DFT results

The (2 0 1) surface of Hf3N4 (hafnium(IV) nitride) [#12] (outermost layer N, subsurface Hf) was studied in r2SCAN, where its perpendicular relaxation of the outermost nitrogen atoms away from the slab's central plane equals -0.06 Å. Within r2SCAN, a neutral v_Pt center in B19 VPt [#51] (Pt-rich) is found to have a defect formation energy (no ionic relaxation) of 3.61 eV and a total moment difference (final − initial) of 0.0 Bohr magnetons.